Simulation summary

Task: estimate the HISS + transition-state theory with a kT/h prefactor result for a Si dangling bond (backed by two Si and one O) near the interface of HfO2/SiO2 on Si(001) (0.5 Å into the Si from interface 4, the lower (001) face of Si against SiO2, total charge 0, reaction: Si-H + NH3 → Si-NH2 + H2) (remark: one path at one site in one model; the products have a lower arrangement; not checked against measurements).
Answer: log10 of the ZPE-corrected reverse rate constant in s⁻¹ at 125 °C -1.6 and log10 of the ZPE-corrected reverse rate constant in s⁻¹ at 400 °C 4.6